Computed values

Within LAK on r2SCAN geometries, an O atom (bonded to 1 In, 1 Ga and 1 Zn; 3.69 Å from the defect) at an O vacancy holding one H (charge +1; as H on metal; the missing O was bonded to 3 In; nearest metals In at 2.0 Å, In at 2.2 Å, In at 2.3 Å, Ga at 3.2 Å and Zn at 3.6 Å) in low-density a-InGaZnO$_4$ (ρ = 4.75 g/cm³) (remark: such values missed their lab check; a learned potential made the glass) is found to have a ¹⁷O C_Q of 3.54 MHz.